Computed values

one Rh atom on free-standing monolayer 1H-MoS2 with O in place of both S atoms of one column
functional: r²SCAN+rVV10
remark: this method missed its lab check; a site away from the opening is lower
E_bind at the most favourable binding site, free-atom reference, positive when bound: 2.64 eV
most favorable site energy measured from bulk rhodium: 3.15 eV
energy relative to an adatom on the pristine sheet at its deepest site: 0.34 eV

single Ru adatom on Co(0001) with In in a quarter of its top layer
functional: RPBE
remark: the adatom is metastable, as it's lower once it enters or rearranges the surface; the added element's arrangement is assumed
closest Co separation at the energetically most favourable adsorption site: 2.41 angstrom
Δz from the clean surface's topmost atom, at the most stable binding site: 0.87 angstrom
Bader partial charge at the energetically preferred site: -0.32 e
adatom local spin magnetic moment, magnitude, by Hirshfeld analysis at the energetically most favourable site: 1.90 μB

Cl-atom loss on electron ionization of gaseous B(SiCl3)Cl2 (products: B(SiCl3)Cl⁺ + Cl + 2 e⁻)
functional: PBE0-D3(BJ)//ωB97X-D3(BJ)
remark: not checked against measurements
reaction threshold energy from thermochemistry at 0 K: 12.40 eV

Al (Fm-3m, #225), complex of substitutional Ti_Al with off-centre F_Al, 108-site cell, d_pair = 2.12 Å, site-to-site distance 2.82 Å, 2 host neighbors in common, CN(F–Al) = 2
functional: PBEsol on rescaled r²SCAN geometries
remark: the same calculation in r2SCAN missed its lab check on indium's pairs in Cu and Ag; takes r2SCAN's k-mesh correction, which is too large for this functional; may include binding to the vacancy beside F; the interaction reaches far, so further shells and periodic images may matter
binding energy (positive for attraction): -0.118 eV

amorphous In-Zn mixed oxide with a molar In-to-Zn ratio of 1:3, O atom (neighbours Zn at 1.88 Å (which has 4 O), Zn at 2.04 Å (4 O), In at 2.24 Å (6 O), In at 2.25 Å (5 O); 2.37 Å from the defect) at interstitial H (charge 0; as H on metal; nearest metals Zn at 1.8 Å, Zn at 2.0 Å, In at 2.3 Å, In at 3.0 Å and Zn at 3.1 Å)
functional: HSE06 on r²SCAN geometries
remark: a learned potential made the glass; the structure isn't a minimum in HSE06; this form is never the stable one in HSE06
¹⁷O a_iso: -33.8 MHz
smallest-magnitude principal value of the ¹⁷O hyperfine tensor: -20.4 MHz
principal ¹⁷O hyperfine coupling constant of intermediate magnitude: -20.5 MHz
¹⁷O hyperfine principal value (largest in magnitude): -60.6 MHz

amorphous In-Ga-Zn oxide (In:Ga:Zn = 5:1:6), O atom (bonded to 2 In, 1 Ga and 1 Zn; 3.19 Å from the defect) at interstitial H (charge -1; as H on metal; nearest metals In at 1.9 Å, In at 2.0 Å, In at 2.2 Å, Zn at 2.9 Å and In at 3.5 Å)
functional: r2SCAN meta-GGA
remark: not checked against measurements; a learned potential made the glass; usually not the lowest form at this charge; includes a lasting rearrangement of the glass; without the cell's charged background, about 0.2 eV higher per unit of positive charge; with the core hole its sign may differ
initial-state contribution to the O 1s binding energy shift from the average over O atoms in the defect-free film: 0.58 eV
initial-state O 1s core-level shift (CLS) from the same atom's binding energy in the pristine structure: -0.06 eV

Cu(110) with one top-layer Cu atom replaced by S
functional: RPBE on rescaled rev-vdW-DF2 geometries
remark: the same calculation in rev-vdW-DF2 missed its lab check on pure metals; metastable, as the impurity lies lower away from the site
incorporation energy of S in place of Cu (vs. gaseous H2S less H2 for S, crystalline Cu for the removed atom): -0.61 eV
segregation energy relative to the equivalent site 3.7 Å below the surface (negative if this site is favored): -1.73 eV

Si(100) 2×1 with both atoms of every dimer bearing one F, etch step F2(g) → F (on a further Si) + F (on its neighbour Ge and a further Si), with the surface's Ge-Si parted (the first reaction of F2 near the Si-Ge back bond of (*Ge)2SiF2; once the site has reacted with 1 F2; Ge in place of two of the site's Si neighbours), lateral cell area of 1.18 nm²
functional: RPBE//r²SCAN+rVV10
remark: not checked against measurements
reactant adsorption energy before reaction (negative means binding): 0.16 eV
reaction energy from the separated reactants to the product: -4.72 eV

isolated Sr⁰–In⁰ atom pair, lowest potential curve found, separated-atom asymptote set to zero
functional: scalar-relativistic PBE0
remark: not checked against measurements
interatomic potential at 2.2 Å: 3.088 eV
interatomic potential at 2.4 Å: 1.334 eV
interatomic potential at 2.6 Å: 0.419 eV
interatomic potential at 2.8 Å: 0.006 eV

hydroxylated monoclinic ZrO2(-111) with 4.5 bridging OH nm⁻², reaction RuCpEt(CO)2 → Ru(C5H5)(CO)2* + Et* (RuCpEt(CO)2 = dicarbonyl(cyclopentadienyl)(ethyl)ruthenium), lateral cell area: 1.33 nm²
functional: HSE06-D3(BJ)//r²SCAN+rVV10
remark: r2SCAN+rVV10 missed its lab check on barriers; a higher saddle may lie on the way; a lower path may exist; the saddle covers only part of the step
ΔE‡ (from the adsorbed state): 2.07 eV
transition-state energy relative to the separated reactants: 1.02 eV

gaseous BEt2Cl, name: chlorodiethylborane
functional: ωB97X-D3(BJ)
B–C distance (center to ligand): 1.570 angstrom
distance between the boron and chlorine atoms: 1.775 angstrom
angle subtended at B by two C atoms: 124 °
smallest C–B–Cl bond angle: 117 °
widest C–B–Cl angle: 119 °

InGaZnO4 in the amorphous state, one H2O molecule, bottleneck geometry for a single cell: centre to nearest atom of the empty glass 1.65 Å, shortest guest–glass separation H···O 1.35 Å
functional: r²SCAN on r²SCAN+rVV10 geometries
remark: not checked against measurements; a learned potential made the glass; bonds of the glass change; for the intact gas, which may also react with the glass; the gas reacts beyond the saddle
Ea for permeation (highest transition state on the easiest route through the glass vs. the free gas): 2.83 eV
Ea for diffusion (highest transition state on the easiest route through the glass vs. the most stable site): 2.99 eV

N diffusion along the Σ5 (310)[001] symmetric tilt grain boundary in bcc Mo
functional: r2SCAN meta-GGA
remark: this method missed its lab check
Em of interstitial N along [001]: 1.20 eV
Em of interstitial N along [1-30]: 1.24 eV

4H-SiC (P6_3mc, #186), substitutional La on the C site, 4H crystal, -1 charged defects at 1E20 cm^-3, La relaxes away from the C h-site, no scattering by free electrons or holes
functional: HSE06 (partly with r²SCAN force constants) + T-matrix and Boltzmann transport
remark: the same calculation in r2SCAN missed its lab check on dopants that give free carriers; the defect's scattering is probably a little low; from a small supercell, whose images affect the defect strongly
mean phonon scattering rate at 2 THz due solely to defect-induced IFC changes: 0.40 ns⁻¹
mean phonon scattering rate at 3 THz due solely to defect-induced IFC changes: 2.5 ns⁻¹
mean phonon scattering rate at 4 THz due solely to defect-induced IFC changes: 10 ns⁻¹
mean phonon scattering rate at 6 THz due solely to defect-induced IFC changes: 110 ns⁻¹
mean phonon scattering rate at 8 THz due solely to defect-induced IFC changes: 250 ns⁻¹
mean phonon scattering rate at 12 THz due solely to defect-induced IFC changes: 190 ns⁻¹

β-Si3N4, substitutional O on the N site adjacent to interstitial O, Cs geometry, charge q = -1
functional: HSE06 at r²SCAN's lattice
remark: the structure may be metastable in r2SCAN
average distance to 2 neighbouring Si atoms from the defect O whose closest Si is further away: 1.642 angstrom
d_min(O–Si) at the defect: 1.602 angstrom

second intermediate in the aqueous cleavage of the Si-N bond of Si(OH)3-NHSiH3 (a cluster model of silicon nitride) by HF2⁻ with NH4⁺, 3 further explicit waters, etchant at 1 mol/L, its parts already together, associative path; at this point: adduct
functional: B3LYP-D4/C-PCM
r(Si–N_leaving): 2.059 angstrom
silicon–fluorine distance in the new bond: 1.690 angstrom
angle subtended at the central atom by the added group and the leaving group: 175 °

SiCl4 on the chlorinated (-111) surface of monoclinic HfO2, carrying 2.3 terminal and 6.9 bridging Cl per nm², adsorbed without dissociation, 0.76/nm²
functional: HSE06-D3//r²SCAN+rVV10
remark: not checked against measurements
Ead (negative values indicate attraction to the surface): -0.52 eV

rutile TiO2 with 2 V for Ti and 2 N for O in 8 formula units, lowest arrangement found, stress-free, space group P1, the ideal rutile cell's axes a ≤ b, single domain at 0 K and fixed strain
functional: DFT-LDA
remark: the same calculation in r2SCAN+rVV10 missed its lab check; the cell is polar, so this may be a frozen ferroelectric's response; undoped rutile TiO2 comes out much too soft
mean static relative permittivity: 79.5
a-axis static dielectric constant: 75.4
static εr along b: 70.0
static permittivity parallel to the c axis: 92.9

single Sb-for-Ir substitution 2.3 Å under the mixed Al–Ir termination of IrAl(110)
functional: r²SCAN+rVV10 on rescaled rev-vdW-DF2 geometries
remark: the same calculation in rev-vdW-DF2 missed its lab check on pure metals
energy change on replacing one iridium atom with antimony drawn from gaseous SbH3 less 3/2 H2, the removed atom going to solid iridium: 2.39 eV
segregation energy relative to the equivalent site 4.4 Å below the surface (negative if this site is favored): -1.42 eV

[In(NH3)(H2O)5]3+ in water, octahedral, spin multiplicity 1
functional: B3LYP-D4/C-PCM with 12 explicit outer waters
average In–N distance for coordinated ammonia: 2.216 angstrom
average indium–water bond length: 2.217 angstrom
number of hydrogen bonds accepted from the solute by outer-shell water molecules: 12
nHB accepted from outer-shell waters: 2

bare, unpassivated (0001) surface of the α polymorph of Al2O3, C atom (in C4H12NSi; bonded to 3 H and Si; C-Si 1.84 Å) of the adsorbed product of the step SiMe2(NMe2)2 → SiMe2(NMe2)* + NMe2*, at a coverage of 0.73/nm²
functional: HSE06 ΔSCF on r²SCAN+rVV10 geometries
remark: its lab check passed, but had no case like this; the product may have lower forms
C 1s core-electron binding energy (CEBE) from the adsorbate-free substrate's vacuum level on a scale anchored to one measured line: 288.59 eV

methyl-terminated amorphous SiO2 with residual OH (2.8 Si-CH3 and 1.4 OH per nm²), a model of SiOCH, 3-hexyne adsorbed, lateral cell area: 1.45 nm²
functional: optB88-vdW//r²SCAN+rVV10
remark: not checked against measurements; one patch of a glass that a learned potential made; the slab may have a lower form
adsorption energy of the intact molecule, negative when bound: -0.94 eV

dissociative electron ionisation of an isolated GaF(OH)2 molecule giving neutral Ga(OH)2, F⁺ and 2 outgoing electrons
functional: r²SCAN-D4//ωB97X-D3(BJ)
remark: not checked against measurements
reaction threshold energy from thermochemistry at 0 K: 22.75 eV

gas-phase reaction Li(dmae) → Li + dmae, dmae: 2-dimethylaminoethoxo
functional: ωB97M(2)//PBE0-D3(BJ)
remark: not checked against measurements
bond dissociation enthalpy, ΔH_298: 412.6 kJ mol⁻¹